| Formula | Theory | Remark | Common logarithm of the unimolecular rate coefficient in the high-pressure limit (s⁻¹), 200 °C | Common logarithm of the unimolecular rate coefficient in the high-pressure limit (s⁻¹), 300 °C | Common logarithm of the unimolecular rate coefficient in the high-pressure limit (s⁻¹), 400 °C |
|---|---|---|---|---|---|
| gas-phase reaction SnH3(vinyl) → SnH4 + C2H2 | transition-state theory on CCSD(T)//PBE0-D3(BJ) | not checked against measurements | -25.8 | -18.8 | -13.9 |
| the gas-phase reaction Sb(OtBu)3 → Sb(OH)(OtBu)2 + Me2C=CH2 | transition-state theory on r2SCAN-D4//PBE0-D3(BJ) | not checked against measurements | -8.5 | -4.5 | -1.7 |
| gas-phase reaction Ti(NMe2)3(NEt2) → Ti(NHEt)(NMe2)3 + C2H4 | transition-state theory on CCSD(T)//PBE0-D3(BJ) | not checked against measurements | -17.2 | -11.9 | -8.2 |
| gas-phase reaction Ta(iPr)F4 → TaHF4 + propene | transition-state theory on ωB97M(2)//PBE0-D3(BJ) | not checked against measurements | -3.1 | -0.3 | 1.6 |
| gas-phase reaction SnCl3(NMe2) → SnHCl3 + MeN=CH2 | transition-state theory on ωB97M-V//PBE0-D3(BJ) | not checked against measurements | -14.2 | -9.4 | -6.0 |
| gas-phase reaction BMe2(NiPr2) → BHMe2 + iPrN=CMe2 | transition-state theory on ωB97M-V//PBE0-D3(BJ) | not checked against measurements | -9.4 | -5.3 | -2.5 |
| gas-phase reaction Cu(OiPr) → Cu(OH) + propene | transition-state theory on PBE0-D3(BJ)//ωB97M-V | not checked against measurements | -9.8 | -5.6 | -2.7 |
| gas-phase reaction Ta(NtBu)(NEtMe)3 → Ta(NtBu)(NHMe)(NEtMe)2 + C2H4 | transition-state theory on ωB97M(2)//PBE0-D3(BJ) | not checked against measurements | -17.6 | -12.2 | -8.4 |
| the gas-phase reaction Ti(MeCp)Et3 → Ti(MeCp)HEt2 + C2H4 | transition-state theory on ωB97M(2)//PBE0-D3(BJ) | not checked against measurements | -1.9 | 0.7 | 2.5 |
| the gas-phase reaction ZnHPh → Zn + C6H6 | transition-state theory on CCSD(T)//PBE0-D3(BJ) | not checked against measurements; a large T1 diagnostic | -22.4 | -16.0 | -11.5 |
| gas-phase reaction SeH(NMe2) → Se + HNMe2 | transition-state theory on ωB97M(2)//PBE0-D3(BJ) | not checked against measurements; the products need a change of spin | -2.5 | 0.2 | 2.1 |
| gas-phase reaction BH2(NEt2) → BH3 + EtN=CHMe | transition-state theory on PBE0-D3(BJ) | not checked against measurements; the saddle lies below the separated products | -9.0 | -5.0 | -2.2 |